Simulation summary

## amorphous InGaZnO4 of low density (5.24 g/cm³), O atom (bonded to 1 In, 1 Ga and 1 Zn at 1.83 to 2.12 Å), defect-free, quenched sample 5
r²SCAN with semicore states results
remark: such values missed their lab check; a learned potential made the glass
electric quadrupole coupling constant C_Q of the O-17 nucleus: 5.68 MHz